We ran Stillinger-Weber (force field) on Cd2SeTe (P-4m2) (-1.5% uniaxial deformation along [001]) and found that its strain energy is 1.079 meV/atom and its longitudinal stress in uniaxial tension (+) or compression (−) is -0.757 GPa.

We ran GFN1-xTB (tight binding) on B2PAs (Pmc21) ((001)-plane biaxial strain: +2.4%, cell clamped out of plane) and found that its strain energy is 17.97 meV/atom and its mean in-plane stress (negative in compression) is 9.037 GPa.

We ran PBEsol+D3 on MgCdTe2 (P-4m2) (biaxially strained by +2.4% in the (001) plane) and found that its strain energy is 3.681 meV/atom and its mean in-plane stress (negative in compression) is 0.734 GPa.

When Ag2CdSiS4 (Pmn21) (biaxially strained by -0.8% in the (010) plane) is calculated with PET-OMAD-S+D3(BJ) (machine-learned potential), the strain energy is 0.649 meV/atom and the mean in-plane stress (negative in compression) is -0.580 GPa.

When Li2HfCl6 (lithium hafnium chloride) (R-3) (uniaxially strained by -3% along [11-20], zero transverse strain) is calculated with r²SCAN+D3(BJ), the strain energy is 3.508 meV/atom and the longitudinal stress in uniaxial tension (+) or compression (−) is -1.761 GPa.

We ran r2SCAN meta-GGA on monoclinic copper germanium sulfide (biaxially strained by +1.5% in the (001) plane) and found that its strain energy is 4.235 meV/atom and its mean in-plane stress (negative in compression) is 2.426 GPa.

We ran BEEF-vdW on CsLiGeF6 (P312) (biaxially strained by +3% in the (0001) plane) and found that its strain energy is 3.797 meV/atom and its mean in-plane stress (negative in compression) is 1.344 GPa.

We ran MACE-MPA-0 (machine-learned potential) on Ag4Cl3Br (I-42m) (+1.5% uniaxial deformation along [001]) and found that its strain energy is 0.070 meV/atom and its longitudinal stress in uniaxial tension (+) or compression (−) is 0.054 GPa.

We ran PET-OMAD-S (machine-learned potential) on SiSn (P-6m2) (biaxially strained by +2% in the (0001) plane) and found that its strain energy is 8.020 meV/atom and its mean in-plane stress (negative in compression) is 2.299 GPa.

When InGaSTe (P-3m1) (biaxially strained by -1% in the (0001) plane) is calculated with PET-MAD-S 1.6+D3(BJ) (machine-learned potential), the strain energy is 1.394 meV/atom and the mean in-plane stress (negative in compression) is -0.811 GPa.

When Ba2Nb2O7 (C2/m) (+1.5% uniaxial deformation along [010]) is calculated with r2SCAN meta-GGA, the strain energy is 0.269 meV/atom and the longitudinal stress in uniaxial tension (+) or compression (−) is 0.292 GPa.

When roquesite (copper indium sulfide) (biaxially strained by -1.5% in the (001) plane) is calculated with GGA-PBEsol, the strain energy is 2.154 meV/atom and the mean in-plane stress (negative in compression) is -1.126 GPa.

We ran r²SCAN+rVV10 on rhombohedral graphite (carbon) (biaxially strained by -1.6% in the (0001) plane) and found that its strain energy is 19.04 meV/atom and its mean in-plane stress (negative in compression) is -22.34 GPa.

When cassiterite (tin dioxide) (applied [001]–[110] shear of +1.5%) is calculated with r2SCAN meta-GGA, the strain energy is 0.861 meV/atom and the shear stress is 1.500 GPa.

We ran r2SCAN meta-GGA on TaNO (I41md) (-1.5% biaxial strain in the (001) plane) and found that its strain energy is 6.826 meV/atom and its mean in-plane stress (negative in compression) is -5.450 GPa.

When Pd2Ni (I4/mmm) (+1% uniaxial deformation along [001]) is calculated with EAM (force field), the strain energy is 0.307 meV/atom and the longitudinal stress in uniaxial tension (+) or compression (−) is 0.721 GPa.

We ran GGA-PBEsol on MgLu2GeO6 (R3) (biaxially strained by -2.4% in the (0001) plane) and found that its strain energy is 15.56 meV/atom and its mean in-plane stress (negative in compression) is -9.544 GPa.

We ran GGA-PBEsol on GaB2N2P (I-4m2) (biaxially strained by +2.4% in the (001) plane) and found that its strain energy is 12.77 meV/atom and its mean in-plane stress (negative in compression) is 8.807 GPa.

We ran HSE06 hybrid DFT on CsWBr6 (cesium hexabromotungstate(V)) (R-3m) ((0001)-plane biaxial strain: +4.5%, cell clamped out of plane) and found that its strain energy is 3.781 meV/atom and its mean in-plane stress (negative in compression) is 0.236 GPa.

We ran DFT-LDA on Mg3ZnO4 (Pmmm) (-3% uniaxial strain along [010], other dimensions held) and found that its strain energy is 9.648 meV/atom and its longitudinal stress in uniaxial tension (+) or compression (−) is -11.55 GPa.

When InGa4Sb5 (R3m) (biaxially strained by -1.2% in the (0001) plane) is calculated with GGA-PBEsol, the strain energy is 2.950 meV/atom and the mean in-plane stress (negative in compression) is -1.351 GPa.

When Zn2SnSiN4 (I-4) (biaxially strained by +1% in the (001) plane) is calculated with r2SCAN meta-GGA, the strain energy is 1.594 meV/atom and the mean in-plane stress (negative in compression) is 2.144 GPa.

When orthorhombic perovskite strontium zirconate (Pnma) (biaxially strained by +2% in the (001) plane) is calculated with GGA-PBEsol, the strain energy is 9.097 meV/atom and the mean in-plane stress (negative in compression) is 5.226 GPa.

We ran GGA-PBEsol on TiSiC2 (R3m) (+0.5% uniaxial deformation along [0001]) and found that its strain energy is 0.262 meV/atom and its longitudinal stress in uniaxial tension (+) or compression (−) is 1.636 GPa.